Calculated properties

r²SCAN predicts that hexagonal AuCaAs (P6_3/mmc) has an Au 5d PDOS per atom integrated over occupied states of 9.6, an occupied Au 5d band center relative to the Fermi level of -5.58 eV, an As 4s PDOS per atom integrated over occupied states of 1.8, an occupied As 4s band center relative to the Fermi level of -11.85 eV, an As 4p PDOS per atom integrated over occupied states of 4.5 and an occupied As 4p band center relative to the Fermi level of -3.68 eV.
r²SCAN gives triclinic Cd2P2O7·2H2O (P-1) a mean atomic volume of 11 Å³ per atom.